With BEEF-vdW, we obtain for V₅Al [C2/m] a density of states N(E) averaged over approximately E_F ± 0.2 eV of 1.397 states/eV per atom.
Calculations on VMo3 [Fm-3m] (at 7.5 GPa) with PBEsol (remark: doubtful: two programs disagree under PBEsol) yield a refractive index at 589 nm of 3.602, an extinction coefficient at 589 nm of 3.576 and an extinction coefficient at 193 nm of 2.940.